First-principles data

PbSnSSe (Cm) was studied in DFT-r2SCAN, where its a-axis length equals 7.305 Å, its lattice parameter b equals 12.70 Å and its c equals 7.654 Å.